DFT results

Calculations on an O atom (neighbours Zn at 1.92 Å (which has 5 O), Zn at 1.93 Å (4 O), Zn at 1.95 Å (4 O), Zn at 2.06 Å (5 O)) in amorphous InZnO_x (In/Zn = 1/5) (sample 1, generated by quenching, no defect introduced, smeared by 1 eV, energy axis anchored to the peak position measured for ZnO) with r²SCAN with a full core hole (remark: such values missed their lab check; a learned potential made the glass) yield a X-ray absorption onset E_onset at the O K edge (0.25 Mb criterion) of 532.51 eV, a centre of gravity of the oxygen K-edge X-ray absorption spectrum over 528–548 eV of 538.80 eV, an O K-edge XAS peak position (1st of 3 peaks) of 536.0 eV, a position of the 2nd of 3 oxygen K-edge absorption peaks of 538.8 eV and an O K-edge XANES peak position (peak 3 of 3) of 543.2 eV. With r²SCAN with half a core hole, we obtain for an O atom (neighbours Ga at 1.83 Å (which has 4 O), Zn at 1.89 Å (4 O), Ga at 1.92 Å (5 O)) in amorphous InGaZnO4 (cooled at 270 K/ps) (defect-free, quenched sample 8, 1 eV broadening, energy scale calibrated to ZnO's measured peak) (remark: such values missed their lab check; a learned potential made the glass) a X-ray absorption onset E_onset at the O K edge (0.25 Mb criterion) of 532.60 eV, a centre of gravity of the oxygen K-edge X-ray absorption spectrum over 528–548 eV of 539.32 eV, an O K-edge XAS peak position (1st of 4 peaks) of 535.9 eV, a position of the 2nd of 4 oxygen K-edge absorption peaks of 537.5 eV, an O K-edge XANES peak position (peak 3 of 4) of 540.6 eV and an O K-edge XAS peak position (4th of 4 peaks) of 544.2 eV. Calculations on an O atom (neighbours Ga at 1.84 Å (which has 4 O), Ga at 2.03 Å (5 O), Ga at 2.16 Å (5 O), In at 2.25 Å (6 O)) in amorphous 2:3:1 indium-gallium-zinc oxide (sample 1, generated by quenching, no defect introduced, smeared by 1 eV, energy axis anchored to the peak position measured for ZnO) with LAK with a full core hole on r²SCAN geometries (remark: such values missed their lab check; a learned potential made the glass) yield a X-ray absorption onset E_onset at the O K edge (0.25 Mb criterion) of 532.63 eV, a centre of gravity of the oxygen K-edge X-ray absorption spectrum over 528–548 eV of 538.59 eV, an O K-edge XAS peak position (1st of 3 peaks) of 534.9 eV, a position of the 2nd of 3 oxygen K-edge absorption peaks of 537.4 eV and an O K-edge XANES peak position (peak 3 of 3) of 541.8 eV. Calculations on an O atom (neighbours Ga at 1.85 Å (which has 4 O), Ga at 1.87 Å (5 O), Zn at 2.08 Å (4 O)) in amorphous GaZnO_x (Ga/Zn = 5/1) (sample 2, generated by quenching, no defect introduced, smeared by 1 eV, energy axis anchored to the peak position measured for ZnO) with LAK with a full core hole on r²SCAN geometries (remark: such values missed their lab check; a learned potential made the glass) yield a X-ray absorption onset E_onset at the O K edge (0.25 Mb criterion) of 532.66 eV, a centre of gravity of the oxygen K-edge X-ray absorption spectrum over 528–548 eV of 538.40 eV, an O K-edge XAS peak position (1st of 2 peaks) of 534.3 eV and a position of the 2nd of 2 oxygen K-edge absorption peaks of 537.5 eV.